First-principles data

Formula; Space group; System; Theory; Remark; Result
RhPdZnGa (110) surface; F-43m; 12.7 Å film; PET-MAD-S 1.6 (machine-learned potential); -; surface energy 1.43 J/m2
Sr2LaTaO6; P21/c; V_O× (site 1 of 3), 40-atom cell; r²SCAN; -; "average outward relaxation of the first-neighbor shell around the defect 0.025 Å; maximum host-atom displacement 0.098 Å"
TiMoAuAl; Pmmm; -; BEEF-vdW; -; average DOS within approximately ±0.4 eV of the Fermi level 0.644 states/eV per atom
Nb2IrCo3; R-3m; -; GGA-PBEsol; -; average DOS within approximately ±0.4 eV of the Fermi level 1.461 states/eV per atom
SrGe2IBr5; Cm; -; r2SCAN+rVV10; -; "ρ 4.231 g cm⁻³; nearest-neighbor distance averaged over all atoms 2.846 Å; cell parameter a 17.49 Å; b-axis length 4.226 Å; unit-cell edge length c 8.159 Å; cell angle beta (conventional cell) 98.79 °"
Pt2Au3 (10-11) surface; R-3m; 4.9 Å film; GGA-PBEsol; -; average DOS within approximately ±0.2 eV of the Fermi level 0.888 states/eV per atom
La3RhIn3Si2; P31m; Sn_In, 1 in 9; HSE; doubtful: it includes the strain energy of another functional's geometry; energy of substitution 0.10 eV
Li3VS3Se; R3m; -; TASK; doubtful; hole conductivity effective mass (directional harmonic mean) 2.101 m_e